DFT results

LaTiBi3 (Pbcm), interstitial H | r²SCAN+rVV10 | binding energy for single-H insertion: -0.21 eV | excess volume of the cell with one added H atom over the pristine cell: 3.8 Å3 | M_tot(host cell + one H atom) − M_tot(host cell): 0.00 μB
LiAg7 (P4/mmm) | r2SCAN meta-GGA | K0: 88 GPa
YHf5N4 (C2/m), (201) surface | r2SCAN meta-GGA | work function Φ: 3.5 eV
Hf3Tl (I4/mmm) | r2SCAN meta-GGA | magnetic moment per atom: 0.0 Bohr magnetons per atom
Hf3Zn3C(1 0 0) slab (Fd-3m) | r2SCAN meta-GGA | surface formation energy: 2.3 J m-2
W32C15O (C2), no spin | r2SCAN meta-GGA | ρ_calc: 16.88 g/cc | cohesive energy (E_coh): 7.76 eV per atom | total DOS at the Fermi energy: 0.493 per eV per atom
PbTeO3 (lead tellurite) (P2_1/m) | r²SCAN+rVV10 | ρ_calc: 7.56 g/cc | energy relative to the most stable decomposition products: 45 meV per atom | cohesive energy (E_coh): 4.05 eV per atom; vs expt.: PbTeO3 (tetragonal): density = 7.54 g/cm³ (calculated from X-ray cell)
YInSe3 (R3m) | HSE06 hybrid DFT | calculated minimum direct energy gap: 1.51 eV | calculated band gap in the presence of spin-orbit coupling: 1.36 eV
ScTi (P-6m2), ISPIN = 1 | r²SCAN+rVV10 | volume: 20 Å^3/atom
La4Mg3In (R-3m) | r2SCAN meta-GGA | magnetic moment per atom: 0.0 Bohr magnetons per atom
NbW4 (R-3m) | r2SCAN meta-GGA | E_f: -0.1 eV per atom
ordered In0.875Al0.125Sb (F-43m) | r2SCAN meta-GGA | volume: 34 Å^3/atom
Al3BC3 (P63/mmc), (10-10) surface | r²SCAN+rVV10 (remark: the crystal distorts in a learned potential) | CBM depth below vacuum (semi-local functional): 2.74 eV | ionization potential (semilocal DFT): 4.85 eV
C54 titanium digermanide(3 1 1) slab (Fddd) | r2SCAN meta-GGA (remark: on (311), with the saddle 0.50 eV below the gas) | kinetic barrier to dissociative adsorption of H2O gas with the r2SCAN meta-GGA: 0.00 eV
Ti3SnO8 (Cmmm), (100) surface, against: GaAs | band alignment (HSE06, as a correction to r²SCAN) (remark: about 0.5 eV less on a face of like energy) | barrier height for electron injection from GaAs (HSE06): -0.77 eV | HSE06 limiting barrier height from GaAs at the most stable surface: -0.77 eV
rock-salt tantalum carbide(1 0 0) slab (Fm-3m) | r²SCAN+rVV10 | work function Φ: 3.7 eV; vs expt.: TaC (Fm-3m): work function = 3.93 eV (298 K)
ErAgPb (P-62m) | r2SCAN meta-GGA | volume: 24 Å^3/atom
ordered Mg0.75Zn0.25S (Pmn2_1) | r²SCAN+rVV10 | ρ_calc: 2.56 g/cc | energy relative to the most stable decomposition products: 46 meV per atom | cohesive energy (E_coh): 3.89 eV per atom
L12 Pt3Ag(2 2 1) slab | r2SCAN meta-GGA | surface formation energy: 1.6 J m-2
Pd2Cu5 (Cmmm) | r²SCAN+rVV10 | volume: 12 Å^3/atom
A15 Zr3Hg | r²SCAN+rVV10 | magnetic moment per atom: 0.0 Bohr magnetons per atom
Eu2InGe (Pbcm) | r²SCAN+rVV10 | magnetic moment per atom: 3.6 Bohr magnetons per atom
wurtzite gallium phosphide | derived from a search for surface states (r²SCAN) (remark: may differ on a face or cut of like energy) | fraction of the bulk semilocal band gap retained at the surface: 92 %
PdSnSe (P213) | r2SCAN meta-GGA | ρ_calc: 7.96 g/cc | energy relative to the most stable decomposition products: 10 meV per atom | cohesive energy (E_coh): 3.81 eV per atom | total DOS at the Fermi energy: 0.12 per eV per atom
HfTaN(1 1 0) slab (P4/nmm) | DFT (PBEsol) | surface formation energy: 2.1 J m-2
HfSnO4 (P2/c) | r²SCAN+rVV10 | STH binding energy: 0.68 eV | self-trapped hole (STH) level above Ev: 1.90 eV
Au7Hg(1 1 0) slab (Fm-3m) | r²SCAN+rVV10 | work function Φ: 4.9 eV
1T-niobium ditelluride | rev-vdW-DF2 | ρ_calc: 7.27 g/cc | energy relative to the most stable decomposition products: 41 meV per atom | total DOS at the Fermi energy: 0.73 per eV per atom; vs expt.: NbTe2 (hexagonal): density = 7.6 g/cm³ (298 K)
Zr4Pt2O (Fd-3m) | r2SCAN meta-GGA | volume: 18 Å^3/atom
monoclinic LiVO3 (C2/c), (110) surface | r2SCAN meta-GGA | IP: 8.6 eV
CrB-type tungsten monoboride | r2SCAN meta-GGA | ρ_calc: 15.62 g/cc | cohesive energy (E_coh): 7.44 eV per atom | total DOS at the Fermi energy: 0.381 per eV per atom; vs expt.: density = 16 g/cm³ (β); WB (tetragonal, I41/amd): cohesive energy = 7.73 eV per atom (atomization energy from thermochemical data at 298 K)
Mn2FeWO6 (P1), neutral O monovacancy, μ_O at the O-rich limit | r²SCAN+U | formation enthalpy: 5.2 eV